## Zn₄CdTe₄S [I4̄, #82]
r2SCAN+rVV10 results
volume: 27.2 Å³ per atom